Simulation summary

r2SCAN predicts that the (0001) surface of Ti₈Ga₂C₄Bi₃ (space group R3m, no. 160) has a surface energy σ of 0.05 J m-2.
r2SCAN predicts that the (20-1) surface of Zr₃SbO₈ (space group P1, no. 1) (remark: may be polar) has a surface energy σ of 1.10 J m-2.